Calculated properties

Compound & Symmetry & Case & Method & Calculated electronic band gap [eV] \\
\hline
(11$\bar{2}$0)-oriented CaGa$_2$As$_2$ surface & R$\bar{3}$m & 8.1 Å thick film & r²SCAN & 0.49 \\